Simulation summary

We ran r2SCAN+SOC on LaRu2GeAs in No. 107 and found that its average DOS within approximately ±0.2 eV of the Fermi level is 0.427 states/eV per atom.
We ran DFT-r2SCAN on MgIrZn2 in No. 123 and found that its average DOS within approximately ±0.2 eV of the Fermi level is 0.383 states/eV per atom, its Fermi velocity averaged over the Fermi surface is 7.064 10⁵ m/s, its polarization-averaged intraband plasma energy is 7.029 eV, its ab-plane unscreened plasma frequency is 7.027 eV, its intraband plasma energy for polarisation parallel to the c axis is 7.035 eV and its directionally averaged resistivity–mean free path product is 8.536 10⁻¹⁶ Ω m².